Relaxed structures from a DFT study of these cases:
- an O vacancy with added H near the interface of monoclinic HfO2(001) on amorphous SiO2
- an O vacancy near the interface of monoclinic HfO2(001) on amorphous SiO2

They can include metastable forms and reference structures, such as a clean host or a free molecule. Learned potentials proposed many of the starting structures, and made any amorphous part.

A periodic cell (HHf50O177Si39, net moment 1 μB), relaxed in r2SCAN:
267
Lattice="11.4649 0 0 0.1224 11.5557 0 0 0 26.6217" pbc="T T T"
O 0.534 4.082 0.046
O 10.486 1.837 0.097
O 2.872 8.643 0.091
O 7.931 8.84 0.114
O 3.442 11.32 0.087
O 1.159 6.735 0.202
O 6.133 4.165 0.299
O 2.769 2.294 0.508
O 9.646 5.295 0.537
O 0.579 9.313 0.509
O 7.444 0.252 0.617
Hf 5.67 11.404 0.683
O 5.443 7.012 0.759
Hf 3.532 6.78 0.958
Hf 9.986 9.02 0.977
Hf 0.771 2.235 1.219
Hf 7.744 4.495 1.234
Hf 9.112 0.793 1.398
Hf 4.712 3.192 1.387
Hf 2.395 10.099 1.549
Hf 0.123 5.584 1.583
Hf 6.809 7.991 1.678
O 1.181 0.317 1.775
O 8.293 2.691 1.8
O 3.595 4.895 1.752
O 5.838 9.73 1.887
O 10.621 7.358 2.004
O 5.459 1.445 2.363
O 10.116 10.693 2.394
O 0.898 3.774 2.54
O 7.736 6.166 2.459
O 3.276 8.356 2.567
O 10.8 1.749 2.736
O 8.601 8.671 2.724
O 6.281 4.023 2.818
O 1.668 6.275 2.818
O 3.841 10.967 2.783
O 3.527 2.851 3.234
O 10.318 5.12 3.235
O 8.128 0.562 3.282
O 1.228 9.735 3.266
O 5.876 7.582 3.498
Hf 0.195 0.003 3.653
Hf 7.123 2.295 3.686
Hf 2.602 4.618 3.7
Hf 9.479 6.971 3.711
Hf 4.821 9.351 3.751
Hf 3.956 1.053 4.034
Hf 1.756 7.936 4.128
Hf 8.648 10.305 4.096
Hf 10.84 3.354 4.153
Hf 6.301 5.687 4.172
O 1.919 0.779 4.416
O 8.834 3.046 4.498
O 4.303 5.394 4.472
O 6.636 10.034 4.455
O 11.212 7.552 4.568
O 5.847 1.314 5.035
O 10.529 10.551 5.044
O 1.29 3.635 5.096
O 8.203 5.928 5.115
O 3.63 8.247 5.159
O 11.129 1.467 5.334
O 6.576 3.778 5.384
O 2.045 6.078 5.416
O 8.932 8.385 5.374
O 4.356 10.722 5.355
O 3.575 2.039 5.914
O 1.344 8.985 5.911
O 8.259 11.294 5.926
O 10.475 4.381 5.963
O 5.938 6.583 6.056
Hf 1.569 1.733 6.288
Hf 8.454 4.054 6.348
Hf 10.833 8.618 6.344
Hf 6.26 10.959 6.303
Hf 3.908 6.354 6.378
Hf 9.884 0.41 6.71
Hf 5.298 2.743 6.723
Hf 3.087 9.65 6.746
Hf 0.747 5.066 6.785
Hf 7.683 7.341 6.79
O 8.939 2.228 7.117
O 4.329 4.521 7.134
O 6.689 9.119 7.101
O 2.137 11.45 7.066
O 11.302 6.863 7.247
O 10.858 10.268 7.647
O 6.185 1.04 7.658
O 1.621 3.357 7.7
O 8.552 5.65 7.774
O 3.986 7.954 7.766
O 0.079 1.276 7.939
O 6.986 3.625 7.986
O 2.418 5.93 8.044
O 9.325 8.186 8.031
O 4.757 10.517 7.951
O 8.798 0.071 8.517
O 1.968 9.274 8.492
O 4.27 2.421 8.572
O 11.138 4.713 8.627
O 6.636 7.033 8.683
Hf 7.873 1.862 8.889
Hf 5.639 8.801 8.939
Hf 1.07 11.099 8.891
Hf 3.292 4.21 8.972
Hf 10.213 6.518 9.084
Hf 4.654 0.587 9.316
Hf 0.123 2.877 9.357
Hf 7.068 5.204 9.438
Hf 9.356 9.818 9.355
Hf 2.451 7.55 9.451
O 2.681 0.192 9.737
O 7.361 9.533 9.728
O 9.597 2.429 9.835
O 5.057 4.903 9.844
O 0.507 7.128 9.947
O 2.062 3.057 10.247
O 11.23 10.107 10.21
O 6.567 0.818 10.255
O 8.935 5.381 10.404
O 4.365 7.738 10.405
O 0.41 0.975 10.519
O 7.3 3.285 10.522
O 5.104 10.201 10.535
O 2.761 5.538 10.66
O 9.636 7.923 10.723
O 2.099 8.96 11.089
O 8.951 10.937 11.138
O 4.304 1.54 11.157
O 11.211 3.821 11.214
Hf 2.242 1.294 11.545
O 6.677 6.114 11.502
Hf 9.207 3.629 11.564
Hf 4.658 5.907 11.627
Hf 7.039 10.446 11.602
Hf 0.091 8.281 11.732
Hf 6.138 2.171 11.793
Hf 10.731 11.53 11.825
Hf 3.827 9.436 11.898
Hf 1.584 4.32 12.052
H 3.034 11.143 12.321
Hf 8.372 7.019 12.367
O 7.472 8.754 12.396
O 5.04 3.872 12.473
O 10.999 9.857 12.747
O 9.675 1.613 12.823
O 1.438 7.205 12.773
O 7.227 0.619 12.897
O 2.673 2.8 12.998
O 7.629 3.027 13.033
O 4.054 7.723 12.996
O 0.812 0.568 13.093
O 9.348 4.907 13.09
O 10.422 7.069 13.137
O 5.36 10.565 13.063
O 3.236 5.428 13.236
Si 8.272 1.668 13.647
Si 4.127 3.121 13.609
O 0.492 4.836 13.584
Si 2.736 6.925 13.631
O 4.941 1.652 13.692
Si 10.587 5.591 13.899
Si 5.097 0.079 14.274
O 1.712 9.831 14.254
O 8.037 6.897 14.352
Si 0.878 11.261 14.457
O 10.835 11.011 15.044
O 4.056 3.666 15.079
O 3.918 11.18 15.066
O 2.47 7.421 15.163
O 8.231 1.652 15.271
O 6.201 0.17 15.436
O 10.447 5.393 15.509
Si 1.709 8.803 15.543
O 9.024 9.066 15.486
O 1.508 0.429 15.723
Si 8.239 7.649 15.747
O 0.147 8.644 15.917
Si 10.399 9.74 15.971
Si 6.945 1.347 16.258
Si 2.915 11.183 16.32
O 6.798 7.893 16.42
O 6.05 2.696 16.475
Si 4.705 3.613 16.541
O 2.504 9.647 16.691
O 4.923 5.166 16.904
O 9.042 6.88 16.96
Si 10.278 5.846 17.051
O 3.568 3 17.503
O 10.23 10.267 17.475
O 3.438 0.362 17.588
O 0.167 6.574 17.564
O 7.283 0.765 17.724
O 4.6 7.727 17.676
Si 6.113 8.328 17.799
O 6.343 9.915 17.898
Si 4.23 6.171 17.978
O 2.643 5.981 18.082
O 10.035 4.677 18.196
Si 3.113 1.739 18.387
O 1.536 1.769 18.703
Si 7.077 11.08 18.744
Si 1.229 6.356 18.755
Si 10.103 10.563 19.044
O 6.684 7.701 19.199
O 10.795 0.359 19.375
O 4.921 5.738 19.372
O 8.514 10.671 19.394
O 1.384 7.698 19.625
O 4.021 1.772 19.705
Si 10.721 4.377 19.67
O 0.677 5.161 19.698
Si 0.402 1.474 19.827
O 10.799 9.369 19.895
O 5.988 11.41 19.889
O 11.004 2.823 19.98
Si 6.157 6.468 20.105
O 7.384 5.459 20.337
O 1.861 10.12 20.446
Si 0.774 8.905 20.484
Si 4.848 0.808 20.697
O 9.807 4.877 20.916
O 1.189 0.997 21.184
O 3.694 0.01 21.549
O 5.857 1.727 21.543
Si 8.344 5.019 21.562
O 5.534 6.868 21.558
Si 2.214 11.242 21.577
O 5.246 4.217 21.992
O 0.58 8.475 22.04
O 7.773 3.597 22.159
Si 6.266 3.02 22.393
Si 5.055 5.715 22.594
O 8.305 6.183 22.715
O 1.724 10.614 23.014
O 3.553 5.842 23.111
Si 0.755 9.333 23.4
O 6.07 2.502 23.924
O 6.007 5.806 23.899
O 10.778 9.809 23.935
Si 7.395 6.593 24.014
O 10.122 0.695 24.322
O 1.696 4.693 24.344
O 7.109 8.157 24.264
O 11.238 2.979 24.409
O 8.277 10.4 24.492
O 3.533 1.428 24.585
Si 3.207 5.181 24.56
O 1.337 8.406 24.59
O 10.696 5.494 24.757
Si 9.806 10.756 24.794
Si 4.805 2.437 24.907
O 4.119 3.888 24.935
Si 0.327 4.356 25.059
Si 11.087 1.605 25.198
O 8.137 6.018 25.341
Si 7.267 9.41 25.297
O 1.121 1.057 25.659
O 3.435 6.224 25.714
O 5.935 10.198 25.714
Si 9.685 6.212 25.788
Si 2.754 1.089 25.971
O 10.134 7.725 26.002
Si 1.372 8.218 26.19
O 5.209 1.83 26.376
O 9.97 10.761 26.413

A periodic cell (HHf50O177Si39, charge -1), relaxed in r2SCAN:
267
Lattice="11.4649 0 0 0.1224 11.5557 0 0 0 26.6217" pbc="T T T"
O 10.49 1.841 0.113
O 0.527 4.092 0.062
O 2.865 8.655 0.095
O 7.926 8.845 0.119
O 3.445 11.331 0.094
O 1.155 6.743 0.199
O 6.146 4.177 0.303
O 2.768 2.307 0.515
O 9.638 5.308 0.535
O 0.575 9.323 0.518
O 7.446 0.254 0.641
Hf 5.668 11.416 0.714
O 5.434 7.024 0.779
Hf 3.522 6.792 0.975
Hf 9.982 9.031 0.992
Hf 0.772 2.245 1.241
Hf 7.75 4.502 1.251
Hf 9.114 0.802 1.424
Hf 4.724 3.207 1.403
Hf 0.124 5.597 1.599
Hf 2.398 10.112 1.564
O 3.597 4.902 1.747
Hf 6.811 7.996 1.696
O 1.185 0.329 1.782
O 8.301 2.699 1.81
O 5.844 9.737 1.894
O 10.617 7.366 2.002
O 5.469 1.456 2.371
O 10.122 10.702 2.402
O 7.741 6.176 2.467
O 0.906 3.786 2.554
O 3.284 8.37 2.573
O 8.604 8.685 2.732
O 10.806 1.761 2.752
O 6.284 4.032 2.822
O 1.682 6.292 2.812
O 3.854 10.984 2.781
O 3.543 2.868 3.244
O 10.33 5.136 3.248
O 8.145 0.58 3.309
O 1.24 9.754 3.278
O 5.891 7.6 3.515
Hf 0.2 0.019 3.677
Hf 7.133 2.313 3.709
Hf 2.611 4.632 3.713
Hf 9.483 6.987 3.73
Hf 4.831 9.369 3.766
Hf 3.964 1.067 4.055
Hf 1.767 7.95 4.145
Hf 8.656 10.315 4.123
Hf 10.851 3.367 4.182
Hf 6.316 5.696 4.191
O 1.928 0.796 4.42
O 8.845 3.064 4.504
O 4.312 5.416 4.465
O 6.641 10.064 4.456
O 11.221 7.58 4.561
O 5.864 1.326 5.05
O 1.31 3.651 5.108
O 8.217 5.946 5.122
O 10.54 10.572 5.054
O 3.643 8.265 5.167
O 11.142 1.486 5.35
O 6.586 3.79 5.38
O 2.055 6.1 5.412
O 8.941 8.406 5.375
O 4.358 10.742 5.356
O 3.59 2.042 5.924
O 1.355 8.995 5.925
O 10.492 4.379 5.99
O 8.271 11.28 5.967
O 5.946 6.586 6.062
Hf 1.585 1.751 6.308
Hf 6.263 10.98 6.324
Hf 8.462 4.037 6.383
Hf 3.919 6.365 6.388
Hf 10.837 8.644 6.353
Hf 9.875 0.461 6.753
Hf 5.326 2.756 6.753
Hf 0.76 5.096 6.802
Hf 7.691 7.355 6.803
Hf 3.1 9.665 6.764
O 8.93 2.229 7.122
O 4.325 4.527 7.119
O 6.692 9.132 7.086
O 2.143 11.461 7.07
O 11.305 6.885 7.227
O 6.183 1.042 7.683
O 1.641 3.373 7.72
O 10.871 10.285 7.659
O 8.582 5.655 7.776
O 3.993 7.962 7.773
O 4.761 10.517 7.944
O 0.104 1.302 7.953
O 6.978 3.635 7.977
O 2.436 5.949 8.041
O 9.334 8.204 8.036
O 1.989 9.298 8.522
O 8.871 0.122 8.601
O 4.257 2.441 8.57
O 11.219 4.786 8.656
O 6.654 7.068 8.665
Hf 5.656 8.813 8.941
Hf 1.053 11.114 8.888
Hf 7.873 1.88 9.042
Hf 3.308 4.22 8.977
Hf 10.211 6.529 9.096
Hf 4.696 0.597 9.31
Hf 0.154 2.928 9.376
Hf 7.113 5.22 9.428
Hf 9.374 9.832 9.374
Hf 2.471 7.553 9.459
O 2.682 0.176 9.74
O 9.639 2.684 9.685
O 7.384 9.546 9.712
O 5.036 5 9.791
O 0.517 7.158 9.933
O 11.261 10.119 10.223
O 6.537 0.722 10.259
O 2.076 3.099 10.329
O 8.956 5.459 10.441
O 4.374 7.763 10.419
O 0.413 1.008 10.54
O 7.14 3.477 10.507
O 5.113 10.188 10.526
O 2.764 5.58 10.64
O 9.682 7.951 10.745
O 4.313 1.517 11.13
O 2.097 8.912 11.164
O 8.981 10.879 11.183
O 11.275 3.788 11.284
Hf 2.315 1.238 11.479
Hf 9.117 3.487 11.533
O 6.675 6.131 11.512
Hf 4.705 5.856 11.617
Hf 7.056 10.421 11.618
Hf 0.098 8.24 11.739
Hf 6.278 2.144 11.792
Hf 10.742 11.517 11.849
Hf 3.867 9.39 11.888
Hf 1.537 4.537 12.055
Hf 8.415 6.96 12.327
H 3.08 11.119 12.261
O 5.045 3.847 12.445
O 7.479 8.699 12.356
O 1.463 6.888 12.589
O 11.047 9.835 12.755
O 9.732 1.558 12.927
O 2.578 2.847 12.863
O 7.26 0.526 12.988
O 4.02 7.688 13.013
O 0.902 0.546 13.065
O 9.303 4.891 13.056
O 5.367 10.501 13.065
O 7.614 2.995 13.164
O 10.473 7.028 13.159
O 3.28 5.363 13.271
Si 4.065 3.072 13.502
O 4.856 1.584 13.621
Si 2.723 6.851 13.589
Si 8.294 1.613 13.689
O 0.46 4.761 13.671
Si 10.532 5.519 13.903
Si 5.09 0.051 14.243
O 1.708 9.783 14.228
O 8.08 6.908 14.341
Si 0.906 11.237 14.424
O 3.952 3.513 15.017
O 10.855 11.025 15.012
O 3.923 11.092 15.04
O 2.341 7.36 15.088
O 8.243 1.591 15.328
O 6.148 0.178 15.448
O 10.364 5.343 15.522
Si 1.671 8.77 15.521
O 9.003 9.118 15.481
O 1.531 0.375 15.709
Si 8.253 7.674 15.721
O 0.115 8.659 15.922
Si 10.387 9.778 15.953
Si 6.916 1.341 16.257
Si 2.934 11.117 16.296
O 6.023 2.699 16.439
O 6.804 7.894 16.393
Si 4.639 3.558 16.457
O 2.508 9.58 16.665
O 4.814 5.132 16.775
Si 10.255 5.852 17.043
O 9.066 6.94 16.957
O 3.543 2.954 17.477
O 0.178 6.545 17.528
O 10.235 10.322 17.456
O 3.438 0.304 17.573
O 4.599 7.684 17.632
O 7.21 0.769 17.743
Si 6.104 8.306 17.768
Si 4.223 6.125 17.912
O 6.301 9.896 17.896
O 2.641 5.973 18.103
O 10 4.711 18.218
Si 3.102 1.688 18.357
O 1.526 1.71 18.685
Si 1.218 6.359 18.742
Si 7.039 11.063 18.738
Si 10.079 10.572 19.03
O 6.674 7.674 19.167
O 4.98 5.651 19.261
O 10.754 0.368 19.405
O 8.486 10.653 19.367
O 1.357 7.711 19.604
O 4.009 1.736 19.678
Si 10.708 4.389 19.672
O 0.658 5.183 19.704
Si 0.389 1.47 19.819
O 10.777 9.373 19.875
O 5.971 11.371 19.912
O 11.015 2.834 19.952
Si 6.15 6.426 20.051
O 7.389 5.446 20.329
O 1.836 10.13 20.439
Si 0.75 8.913 20.472
Si 4.832 0.793 20.693
O 9.805 4.859 20.938
O 1.175 1.006 21.183
O 5.84 1.726 21.529
O 5.473 6.83 21.48
O 3.675 0.011 21.555
Si 8.337 5.018 21.567
Si 2.194 11.248 21.575
O 5.222 4.205 21.989
O 0.56 8.484 22.03
O 7.754 3.602 22.167
Si 6.248 3.014 22.39
Si 5.033 5.712 22.569
O 8.299 6.202 22.699
O 1.706 10.617 23.009
O 3.541 5.845 23.112
Si 0.737 9.337 23.398
O 6.06 2.492 23.919
O 6.003 5.837 23.858
O 10.759 9.816 23.925
Si 7.392 6.615 24.002
O 10.123 0.703 24.333
O 7.103 8.177 24.264
O 11.235 2.988 24.427
O 1.701 4.691 24.365
O 8.269 10.416 24.501
O 3.528 1.444 24.596
Si 3.211 5.193 24.572
O 1.323 8.42 24.593
O 10.7 5.505 24.763
Si 9.8 10.765 24.802
Si 4.804 2.445 24.918
O 4.135 3.905 24.933
Si 0.326 4.365 25.077
Si 11.087 1.611 25.216
O 8.139 6.031 25.319
Si 7.261 9.425 25.311
O 1.122 1.059 25.661
O 3.441 6.241 25.719
O 5.931 10.215 25.727
Si 9.682 6.226 25.789
Si 2.752 1.1 25.985
O 10.129 7.739 26.001
Si 1.366 8.23 26.197
O 5.212 1.844 26.384
O 9.97 10.764 26.416

A periodic cell (HHf50O177Si39, charge +2, net moment 1 μB), relaxed in r2SCAN:
267
Lattice="11.4649 0 0 0.1224 11.5557 0 0 0 26.6217" pbc="T T T"
O 0.547 4.049 0.045
O 10.497 1.808 0.1
O 2.896 8.61 0.088
O 7.949 8.81 0.11
O 3.451 11.287 0.087
O 1.188 6.704 0.203
O 6.149 4.124 0.297
O 2.794 2.26 0.513
O 9.66 5.267 0.534
O 0.603 9.28 0.506
O 7.459 0.218 0.629
Hf 5.687 11.366 0.655
O 5.479 6.966 0.755
Hf 3.565 6.745 0.925
Hf 10.009 8.986 0.962
Hf 0.79 2.202 1.205
Hf 7.763 4.463 1.221
Hf 9.135 0.755 1.388
Hf 4.724 3.156 1.367
Hf 2.412 10.065 1.536
Hf 0.143 5.552 1.565
Hf 6.836 7.963 1.663
O 1.194 0.279 1.78
O 8.31 2.658 1.808
O 3.61 4.866 1.753
O 5.85 9.692 1.883
O 10.65 7.329 2.013
O 5.479 1.424 2.369
O 10.14 10.662 2.408
O 0.92 3.743 2.539
O 7.762 6.134 2.46
O 3.293 8.322 2.568
O 10.823 1.721 2.741
O 8.623 8.641 2.725
O 6.304 3.999 2.817
O 1.674 6.243 2.829
O 3.857 10.936 2.781
O 3.542 2.817 3.236
O 10.338 5.084 3.238
O 8.153 0.529 3.289
O 1.249 9.7 3.278
O 5.901 7.548 3.498
Hf 0.337 11.52 3.64
Hf 7.146 2.261 3.661
Hf 2.623 4.584 3.676
Hf 9.506 6.935 3.693
Hf 4.838 9.311 3.728
Hf 3.978 1.019 4.013
Hf 10.865 3.32 4.137
Hf 6.331 5.657 4.147
Hf 1.774 7.898 4.114
Hf 8.677 10.271 4.082
O 1.94 0.749 4.419
O 8.86 3.01 4.509
O 4.33 5.361 4.47
O 6.66 10.004 4.451
O 11.232 7.513 4.59
O 5.869 1.27 5.039
O 1.311 3.592 5.105
O 8.227 5.888 5.119
O 10.555 10.505 5.063
O 3.648 8.203 5.159
O 11.147 1.43 5.343
O 6.597 3.736 5.382
O 2.064 6.032 5.416
O 8.951 8.348 5.382
O 4.366 10.675 5.35
O 3.601 1.994 5.926
O 1.369 8.935 5.942
O 8.285 11.264 5.936
O 10.504 4.35 5.982
O 5.97 6.548 6.06
Hf 1.595 1.696 6.267
Hf 8.482 4.024 6.326
Hf 3.946 6.312 6.337
Hf 10.855 8.59 6.335
Hf 6.284 10.935 6.267
Hf 9.905 0.387 6.697
Hf 5.333 2.699 6.696
Hf 3.113 9.616 6.727
Hf 0.777 5.027 6.765
Hf 7.718 7.304 6.767
O 8.975 2.208 7.142
O 4.361 4.474 7.133
O 6.713 9.084 7.094
O 2.13 11.398 7.064
O 11.35 6.835 7.282
O 6.221 1.009 7.665
O 1.649 3.32 7.72
O 10.881 10.248 7.675
O 8.595 5.63 7.78
O 4.004 7.919 7.76
O 4.779 10.491 7.925
O 0.098 1.256 7.96
O 7.016 3.602 7.987
O 2.463 5.871 8.014
O 9.359 8.167 8.043
O 8.836 0.065 8.534
O 4.301 2.377 8.581
O 2.002 9.247 8.566
O 11.202 4.702 8.688
O 6.661 7.001 8.696
Hf 7.9 1.845 8.89
Hf 3.323 4.134 8.929
Hf 5.688 8.775 8.888
Hf 1.074 11.061 8.867
Hf 10.249 6.499 9.075
Hf 4.697 0.533 9.277
Hf 9.374 9.816 9.347
Hf 0.135 2.839 9.356
Hf 7.106 5.167 9.409
Hf 2.482 7.457 9.353
O 2.696 0.206 9.686
O 7.391 9.545 9.703
O 5.075 4.859 9.846
O 9.622 2.415 9.889
O 0.551 7.183 10.02
O 6.559 0.817 10.264
O 2.043 3.007 10.303
O 11.279 10.043 10.267
O 8.97 5.345 10.387
O 4.351 7.639 10.413
O 0.433 0.93 10.544
O 7.313 3.267 10.532
O 5.135 10.14 10.488
O 2.745 5.495 10.596
O 9.619 7.912 10.736
O 8.957 10.949 11.14
O 4.285 1.45 11.164
O 11.274 3.723 11.316
Hf 2.281 1.153 11.493
O 6.704 6.062 11.525
Hf 9.207 3.631 11.594
Hf 4.708 5.844 11.624
Hf 7.029 10.471 11.579
Hf 11.424 8.368 11.73
Hf 6.11 2.186 11.789
Hf 3.939 9.2 11.811
Hf 10.573 0.049 11.863
Hf 1.614 4.423 11.954
O 2.652 10.76 12.177
Hf 8.335 7.04 12.367
O 1.945 7.945 12.43
O 7.417 8.752 12.354
O 4.914 3.84 12.486
O 10.947 9.935 12.779
O 7.178 0.678 12.876
O 9.609 1.662 12.85
O 2.524 2.806 12.889
O 7.591 3.094 13.038
O 9.442 5 13.041
H 2.19 10.496 13.024
O 5.323 10.571 13.004
O 3.104 5.562 13.114
O 4.346 7.635 13.089
O 0.696 0.743 13.198
O 10.464 7.245 13.18
O 0.615 5.301 13.376
Si 2.833 7.108 13.537
Si 3.983 3.043 13.586
O 4.814 1.613 13.66
Si 8.2 1.72 13.673
Si 10.626 5.74 13.879
Si 5.013 0.037 14.248
O 8.077 6.92 14.332
O 1.519 10.05 14.332
Si 0.725 11.498 14.604
O 3.825 3.614 15.036
O 2.324 7.568 15.006
O 3.799 11.169 15.004
O 10.694 11.161 15.138
O 8.123 1.678 15.283
O 6.115 0.157 15.401
O 10.556 5.409 15.456
Si 1.583 8.919 15.534
O 8.932 9.142 15.481
Si 8.233 7.677 15.74
O 1.462 0.575 15.832
O 11.497 8.729 15.898
Si 10.284 9.826 16.012
Si 6.818 1.35 16.25
Si 2.871 11.24 16.329
O 5.893 2.689 16.376
O 6.79 7.837 16.412
Si 4.558 3.62 16.483
O 2.415 9.71 16.686
O 4.801 5.184 16.759
O 9.101 6.9 16.885
Si 10.335 5.871 17.013
O 3.494 0.404 17.543
O 3.476 3.038 17.517
O 0.209 6.619 17.515
O 10.143 10.288 17.527
O 4.593 7.735 17.643
O 7.156 0.792 17.718
Si 6.112 8.317 17.787
Si 4.225 6.174 17.922
O 6.363 9.9 17.853
O 10.075 4.705 18.144
O 2.645 6.02 18.089
Si 3.1 1.743 18.398
O 1.529 1.672 18.712
Si 1.233 6.408 18.748
Si 7.012 11.086 18.742
Si 10.037 10.595 19.102
O 4.99 5.673 19.249
O 6.681 7.69 19.182
O 10.742 0.382 19.417
O 8.447 10.732 19.422
Si 10.737 4.403 19.638
O 1.354 7.763 19.596
O 4.019 1.793 19.702
O 0.673 5.216 19.681
Si 0.382 1.473 19.848
O 11.035 2.854 19.931
O 10.74 9.394 19.934
O 5.887 11.357 19.861
Si 6.163 6.428 20.057
O 7.395 5.437 20.313
Si 0.735 8.939 20.492
O 1.807 10.166 20.454
Si 4.817 0.802 20.698
O 9.812 4.877 20.88
O 1.147 1.026 21.226
O 5.881 1.683 21.517
Si 8.354 4.996 21.538
O 5.491 6.81 21.49
O 3.653 0.042 21.564
Si 2.175 11.268 21.601
O 5.255 4.168 21.968
O 0.576 8.473 22.039
O 7.788 3.571 22.134
Si 6.286 2.981 22.367
Si 5.056 5.669 22.556
O 8.32 6.156 22.696
O 1.704 10.616 23.034
O 3.56 5.785 23.093
Si 0.759 9.315 23.406
O 6.087 2.461 23.902
O 6.015 5.786 23.857
Si 7.407 6.558 23.991
O 10.782 9.763 23.967
O 10.137 0.662 24.325
O 7.131 8.123 24.256
O 11.24 2.953 24.407
O 1.72 4.643 24.352
Si 3.232 5.134 24.545
O 8.284 10.383 24.502
O 3.548 1.393 24.58
O 1.358 8.379 24.585
O 10.721 5.47 24.756
Si 9.814 10.73 24.8
Si 4.827 2.396 24.889
O 4.147 3.85 24.946
Si 0.343 4.324 25.052
Si 11.096 1.58 25.195
O 8.149 5.981 25.325
Si 7.283 9.372 25.285
O 1.134 1.047 25.677
O 3.462 6.187 25.696
O 5.947 10.152 25.713
Si 9.695 6.176 25.775
Si 2.771 1.06 25.965
O 10.149 7.686 26.013
Si 1.397 8.185 26.18
O 5.229 1.786 26.365
O 9.979 10.738 26.426
